First-principles data

Within transition-state theory on r2SCAN+rVV10, (2,4-dimethylpentadienyl)(ethylcyclopentadienyl)ruthenium adsorbed on a full inhibitor layer of acetic acid (bound by AcOH + OH* → C2H3O2* + H2O; 0.7 per nm²) on methylated amorphous SiO2 with 2.8 × 10¹⁴ Si-CH3/cm² and 1.4 × 10¹⁴ OH/cm² (SiOCH model) (A = 1.45 nm² per cell) (remark: not checked against measurements; one patch of a glass that a learned potential made; the slab may have a lower form; with estimated vibrations) is found to have a log10 of the rate constant of molecular desorption in s⁻¹ (150 °C) of 12.2. Within transition-state theory on r2SCAN+rVV10, (cyclopentadienyl)tris(dimethylamido)hafnium adsorbed on a full inhibitor layer of methanethiol (bound by MeSH → CH3S* + ½ H2; 6.3 per nm²) on Ru (0001), bare (A = 1.57 nm² per cell) (remark: not checked against measurements; with estimated vibrations) is found to have a log10 of the rate constant of molecular desorption in s⁻¹ (150 °C) of 12.1.